DFT results

[HSE06@PBE] monoclinic MoSTe (Cm), 2D sheet, thickness of 2 layers: calculated band gap = 1.41 eV
[HSE06@PBE] monoclinic ordered InTe0.5Se0.25S0.25 (Pm), 2D sheet, 1L: calculated band gap = 2.14 eV
[PET-OMat-S+D3(BJ) (machine-learned potential)] trigonal WSSe (P-3m1): atomic volume = 18.8 Å³ per atom
[r²SCAN] orthorhombic CoPd2Ni (Pmmm), (110) facet, 4.3-Å-thick slab: calculated band gap = 0.00 eV
[GGA-PBEsol] trigonal Ti2NbAl3 (P-3m1), (10-10) facet, 11.7-Å-thick slab: average nearest-neighbor distance = 2.653 Å, film thickness (nucleus to nucleus) = 10.62 Å, shortest interatomic contact = 2.590 Å
[GGA-PBEsol] monoclinic W3Ge2Si4 (C2/m), (010) facet, 9.2-Å-thick slab: calculated band gap = 0.00 eV
[PET-OMat-S (machine-learned potential)] tetragonal Zn3Ge (I4/mmm), (100) facet, 4.0-Å-thick slab: surface energy = 0.62 J/m^2
[r²SCAN] monoclinic W2MoN3 (Cm): lattice parameter a = 7.566 Å, length of lattice vector b = 2.861 Å, c-axis length = 5.733 Å
[PBE+D3(BJ)] Au3CuSn4 (P-3m1), As substituting for Sn (next to 3 Au and 3 Cu), 1 in 16 (remark: doubtful: it includes the strain energy of another functional's geometry): substitutional energy = 0.60 eV
[r2SCAN+D3(BJ)] monoclinic ordered ScTa0.5Nb0.5O4 (P2), V_Sc^0 center (site 2 of 2), simulation box of 24 atoms: calculated largest eigenvalue gap in the neighborhood of the Fermi level = 3.340 eV, calculated HOMO-LUMO energy gap ΔEHL = 0.000 eV
[GGA-PBE] tetragonal ZnIn2 (I4/mcm), (101) facet, 4.3-Å-thick slab: calculated band gap = 0.00 eV
[GGA-PBE] trigonal Cs3BiSbBr9 (P3m1): calculated density = 4.137 g cm⁻³, average nearest-neighbor distance = 3.062 Å, lattice parameter a = 8.186 Å, c-axis length = 10.02 Å, average distance between Sb and its 6 nearest neighbours = 2.842 Å, average distance between Bi and its 6 nearest neighbours = 2.888 Å
[r²SCAN] orthorhombic Zr2Ti2NbN5 (Immm), (010) facet, 6.6-Å-thick slab: WF = 2.39 eV
[PET-OMat-S (machine-learned potential)] monoclinic PdNiGeSi (P21), (001) facet, 5.6-Å-thick slab: surface energy = 0.79 J/m^2
[WC] PtCoO2 delafossite, (11-20) facet, 7.1-Å-thick slab: N(E) within ~0.2 eV of EF = 0.576 states/eV per atom
[GGA-PBEsol] cubic lutetium dihydride, (110) facet, 8.8-Å-thick slab: N(E) within ~0.2 eV of EF = 0.226 states/eV per atom